DFT results

r²SCAN+D3(BJ)+SOC gives the (010) surface plane of Hg2 S3 Zn1 [Cmc21] (10.5 Å thick) (remark: doubtful: it includes the strain energy of another functional's geometry) a surface energy of 0.42 J/m^2. MACE-MPA-0 (machine-learned potential) gives Be1 Cl6 Ge1 Na2 [R3] a cell volume per atom of 27.1 Å3/atom. PBEsol gives TlCoBiCl6 [P312] a K0 of 20 GPa. HSE06 predicts that O_N (site 2 of 3) in Mo1 N6 Nb2 Zr3 [P-6m2] (with 16.7% oxygen) has an electronic density of states near the Fermi level (within about 0.4 eV) of 0.265 states/eV per atom. PBEsol predicts that a neutral H vacancy (site 1 of 2) in BaH4O2Br2 [C2/c] (36-atom cell) has a total magnetic moment per cell of 1 μB and a maximum site-projected spin moment of 0.284 μB. r²SCAN+D3(BJ)-ATM+SOC gives N2 O1 Zr2 [I4/mmm] (remark: doubtful) a conduction-band effective mass of 0.37 m₀. HSE06 predicts that a (110) film of SrTcO3 (about 10 Å thick (on the ordered crystal's own axes), with Se for the outermost O) has a conduction band minimum below the vacuum level of 3.93 eV. v2-sregTM gives Co_Mg^{×} in C2 Co6 Ga1 Mg1 [Fm-3m] (40 atoms per supercell) an electronic density of states near the Fermi level (within about 0.4 eV) of 0.655 states/eV per atom, a spin polarization ratio near the Fermi energy of -18.05 % and a maximum site-projected spin moment of 2.208 μB. PBEsol predicts that Mo substituting for Si in orthorhombic BeSiN2 [Pna21] (1 in 8) has a total magnetic moment per cell of 2 μB. PBEsol predicts that N2 W1 Zn1 [P63mc] has an electronic density of states near the Fermi level (within about 0.4 eV) of 0.055 states/eV per atom. vdW-DF3-opt2 predicts that Bi_Sn (next to 4 In, 6 Mg and 2 Sn) in In2 Mg3 Sn3 [P-1] (1 of 12 replaced) has an electronic density of states near the Fermi level (within about 0.4 eV) of 0.428 states/eV per atom. HSE06 predicts that rock-salt niobium monocarbide [Fm-3m] has an electronic density of states near the Fermi level (within about 0.4 eV) of 0.282 states/eV per atom. HSE12s gives the (10-10) surface plane of pentacopper silicide [P-62m] (15.2 Å thick) (remark: doubtful: it includes the strain energy of another functional's geometry) a surface energy of 1.27 J/m^2. HSE06 predicts that the (100) surface plane of Al5 Co2 Hf1 [I4/mmm] (7.9 Å thick) (remark: doubtful: it includes the strain energy of another functional's geometry) has a surface energy of 2.32 J/m^2. r²SCAN gives the (11-20) surface plane of Cs5 Cu1 Sb2 [R-3m] (6.3 Å thick) an ionisation energy of 1.46 eV. HSE06 gives N_i^{×} in Nb2 Pd5 Ru1 [Pbam] (32-atom host supercell, chemical potentials taken from the elemental phases) (remark: doubtful: it includes the strain energy of another functional's geometry) a defect formation enthalpy ΔHf of 0.80 eV. MACE-MPA-0 (machine-learned potential) gives V_Hf^{×} in C1 Hf2 Si1 [P63/mmc] (32-atom host supercell, chemical potentials taken from the elemental phases) a defect formation enthalpy ΔHf of 4.59 eV. PBEsol predicts that Cr_Si in fluorite-type cobalt disilicide (1 of 16 replaced) has an electronic density of states near the Fermi level (within about 0.4 eV) of 0.380 states/eV per atom. AM05 predicts that Mo substituting for Nb in LiNbO2 [R3m] (1 in 13) (remark: doubtful: it includes the strain energy of another functional's geometry) has a substitution energy of 3.04 eV. r²SCAN+rVV10 gives the (11-20) surface plane of Co3 Cu4 [R3m] (3.7 Å thick) (remark: doubtful) a spin polarization ratio near the Fermi energy of -47.23 %. HSE06 gives Al substituting for Si (site 1 of 2) in keatite (SiO2) [P43212] (1 in 12) (remark: doubtful: it includes the strain energy of another functional's geometry) a substitution energy of 3.42 eV. PBEsol predicts that Au2 In2 La1 [I4/mmm] has a ΔHf of -0.61 eV per atom. HSE06 predicts that the (110) surface plane of B1 Fe2 Mn1 [I-4] (11.8 Å thick) has a theoretical bandgap energy of 0.00 eV. r²SCAN+rVV10 gives the (010) surface of Ni3Cu2Ga [Cmmm] (10.9 Å film) a work function φ of 4.83 eV.